According to DFT (PBE), NbTaAl6 in C2/m (-2% biaxial strain in the (001) plane) has a lattice constant a of 9.239 Å, a lattice constant b of 3.779 Å, a lattice constant c of 7.769 Å, a density of 5.819 g/cm³, a mean distance to the nearest neighbour of 2.706 Å and a shortest distance from Al to its first shell of neighbours of 2.702 Å.

According to DFT (PBE), InAlO3 in C2/m (at 4 GPa) has a lattice constant a of 12.86 Å, a lattice constant b of 3.177 Å, a lattice constant c of 5.933 Å, a density of 5.303 g/cm³, a mean distance to the nearest neighbour of 1.844 Å and a shortest distance from Al to its first shell of neighbours of 1.756 Å.

According to DFT (PBEsol), PtAgCuIn in Pmmm has a lattice constant a of 3.909 Å, a lattice constant b of 3.933 Å, a lattice constant c of 4.095 Å, a density of 12.70 g/cm³ and a mean distance to the nearest neighbour of 2.772 Å.

At the DFT (PBEsol) level, GeSnSi4N8 in P1 (-1.2% uniaxial strain along [100]) shows a lattice constant a of 5.705 Å, a lattice constant b of 5.806 Å, a lattice constant c of 5.816 Å, a density of 4.632 g/cm³, a mean distance to the nearest neighbour of 1.758 Å and a shortest distance from Si to its first shell of neighbours of 1.697 Å.

At the DFT (PBE) level, Cs2Pb2Cl3I3 in P-4m2 shows a lattice constant a of 6.098 Å, a lattice constant c of 12.25 Å, a density of 4.254 g/cm³, a mean distance to the nearest neighbour of 3.220 Å, a shortest distance from I to its first shell of neighbours of 3.082 Å and a longest distance from I to its first shell of neighbours of 3.316 Å.

According to DFT (PBE), Fe3CoB4 in Pm (-2.25% biaxial strain in the (001) plane) has a lattice constant a of 3.881 Å, a lattice constant b of 2.903 Å, a lattice constant c of 5.510 Å, a density of 7.214 g/cm³, a mean distance to the nearest neighbour of 1.931 Å and a shortest distance from Co to its first shell of neighbours of 2.079 Å.

According to DFT (PBEsol), GeSi7 in Cm (at 0.5 GPa) has a lattice constant a of 12.78 Å, a lattice constant b of 3.856 Å, a lattice constant c of 6.671 Å, a density of 2.763 g/cm³, a mean distance to the nearest neighbour of 2.351 Å and a shortest distance from Si to its first shell of neighbours of 2.340 Å.

At the DFT (PBE) level, Mo3IrO8 in R-3 (-0.8% biaxial strain in the (0001) plane) shows a lattice constant a of 6.998 Å, a lattice constant c of 8.689 Å, a density of 8.219 g/cm³, a mean distance to the nearest neighbour of 2.026 Å, a shortest distance from Mo to its first shell of neighbours of 2.024 Å and a longest distance from Mo to its first shell of neighbours of 2.042 Å.

At the DFT (PBE) level, CoCuAl in Pm (at 5 GPa) shows a lattice constant a of 4.707 Å, a lattice constant b of 4.852 Å, a lattice constant c of 6.352 Å, a density of 6.915 g/cm³, a mean distance to the nearest neighbour of 2.375 Å and a shortest distance from Al to its first shell of neighbours of 2.321 Å.

At the DFT (PBE) level, TiNiSi in F-43m (-0.8% uniaxial strain along [111]) shows a lattice constant a of 5.567 Å, a density of 5.184 g/cm³, a mean distance to the nearest neighbour of 2.398 Å, a shortest distance from Si to its first shell of neighbours of 2.397 Å, a longest distance from Si to its first shell of neighbours of 2.415 Å and a mean transverse strain of 0.188 %.

At the DFT (PBE) level, Sc2InAlN4 in P3m1 shows a lattice constant a of 3.467 Å, a lattice constant c of 10.70 Å, a density of 4.287 g/cm³ and a mean distance to the nearest neighbour of 2.040 Å.

According to DFT (PBE), NaLaZr2O6 in P4/mmm (at 12 GPa) has a lattice constant a of 4.010 Å, a lattice constant c of 8.226 Å, a density of 5.527 g/cm³, a mean distance to the nearest neighbour of 2.178 Å, a shortest distance from La to its first shell of neighbours of 2.685 Å and a longest distance from La to its first shell of neighbours of 2.836 Å.

At the DFT (PBEsol) level, GaScAl2O6 in R3 (+1% biaxial strain in the (0001) plane) shows a lattice constant a of 5.028 Å, a lattice constant c of 13.15 Å, a density of 4.577 g/cm³, a mean distance to the nearest neighbour of 1.910 Å, a shortest distance from Al to its first shell of neighbours of 1.876 Å and a longest distance from Al to its first shell of neighbours of 1.993 Å.

According to DFT (PBE), LuSc3Ga2Al2O12 in R3 (-1.2% uniaxial strain along [0001]) has a lattice constant a of 5.213 Å, a lattice constant c of 27.02 Å, a density of 5.446 g/cm³, a mean distance to the nearest neighbour of 1.959 Å, a shortest distance from Al to its first shell of neighbours of 1.873 Å and a longest distance from Al to its first shell of neighbours of 2.001 Å.

According to PBE+D3(BJ), MoReS4 in P-6m2 (at 1 GPa) has a lattice constant a of 3.124 Å, a lattice constant c of 11.81 Å, a density of 6.825 g/cm³, a mean distance to the nearest neighbour of 2.395 Å, a shortest distance from S to its first shell of neighbours of 2.395 Å and a longest distance from S to its first shell of neighbours of 2.396 Å.

At the DFT (PBE) level, InAlP2 in P3m1 (+1% biaxial strain in the (0001) plane) shows a lattice constant a of 4.082 Å, a lattice constant c of 13.25 Å, a density of 3.540 g/cm³, a mean distance to the nearest neighbour of 2.454 Å, a shortest distance from P to its first shell of neighbours of 2.384 Å and a longest distance from P to its first shell of neighbours of 2.588 Å.